Calculated properties

HfTa2N4H2 (space group R-3m) (plane: (0 0 1), along: 1 0 0) was studied in DFT (PBEsol), where its ideal shear strength equals 1.0 GPa and its shear strain at the peak stress equals 4 %.